| crystal | space group | system | method | remark | result |
|---|---|---|---|---|---|
| MnCuAl | P4/nmm | - | r²SCAN | - | average volume per atom 11.7 Å3/atom |
| Ni₃Ru | I4/mmm, #139 | - | HSE06 | - | elastic tensor component C33 359.2 GPa; elastic tensor component C44 160.0 GPa; Poisson's ratio (Voigt–Reuss–Hill average) 0.305; polycrystalline longitudinal sound velocity 6.253 km s⁻¹; transverse elastic wave velocity in the polycrystal 3.309 km s⁻¹; θD from the mean sound velocity 493.1 K |
| Ca₄Li₂NPSe₂ | I4/mmm, #139 | - | PBEsol | - | hole effective mass (harmonic mean over directions) 0.357 m₀; highest zone-center phonon frequency of the computed cell 708.2 1/cm |
| S₅Ti₄ | I4/m, #87 | - | AM05 | - | N(E) within ~0.2 eV of EF 0.795 states/eV per atom |
| AlBiFeLaO₆ | R3, #146 | - | HSE03 | not the ground state | hole effective mass (harmonic mean over directions) 1.788 m₀; maximum atom-resolved spin moment 4.157 μB |
| BiCs₂LaS₄ | P2/m, #10 | - | PET-OMat-S (machine-learned potential) | - | average volume per atom 32.1 Å3/atom |
| NbP2 | C2/m | +2.4% uniaxial strain along [010] | MS0 | - | average volume per atom 16.2 Å3/atom |
| MoTi₅ | P4/mmm, #123 | - | r2SCAN-L | - | average volume per atom 16.9 Å3/atom |